First-principles data

1. Pb4SeTe3 (Cmmm): DFT (PBEsol) mean atomic volume 32.2 A^3/atom
2. vanadium molybdenum nitride VMo₃N₄ (P6̄m2, hexagonal), sheared by +3.6% between the [0001] and [11̄00] axes: r2SCAN meta-GGA (remark: doubtful) e-ph coupling constant 0.973, electron mean free path at room temperature 3.268 nm